MnCuMg14O16 [P4/mmm] | PBE | magnetic moment per atom: 0.14 μB/atom
Fe3Cu3SSe5 [P3m1], +3% biaxial strain in the (0001) plane | rev-vdW-DF2 | magnetic moment per atom: 0.65 μB/atom
YBaCuFeO5 [P4mm], +2.4% biaxial strain in the (001) plane, other dimensions held | PBEsol | magnetic moment per atom: 0.50 μB/atom
SnCu2GeO6 [R3], at 4 GPa | HSE06 | magnetic moment per atom: 0.20 μB/atom